Within r²SCAN+rVV10, rhombohedral Sr2CuAl [#160] is found to have a resistivity times mean free path along worst axis of 24.8 ×10⁻¹⁶ Ω m² and a spin polarisation of current of 21 %.
monoclinic Cu2CdSnSe2S2 [#5] was studied in DFT (r2SCAN), where its hole mass (at 12° from the normal to the ab plane) equals 0.75 m_e, its hole mass (along b) equals 0.87 m_e and its hole mass (at 12° from a) equals 1.1 m_e.
Within DFT (r2SCAN), monoclinic La2Pd6As [#12] is found to have a volume of 19.1 Å³ per atom.
Within DFT (r2SCAN), rhombohedral SrPdZn2 [#160] is found to have an interband ε2 (0.5 eV) of 79, an interband ε2 (0.75 eV) of 34, an interband ε2 (1 eV) of 28, an interband ε2 (1.25 eV) of 15, an interband ε2 (1.5 eV) of 8.7 and an interband ε2 (2 eV) of 4.9.